AgCuPS4 [I-4] by r²SCAN → per-axis rms displacement of Ag atoms from equilibrium at 0 K 0.054 Å, per-axis rms displacement of Cu atoms from equilibrium at 0 K 0.053 Å, per-axis rms displacement of P atoms from equilibrium at 0 K 0.049 Å, per-axis rms displacement of S atoms from equilibrium at 0 K 0.058 Å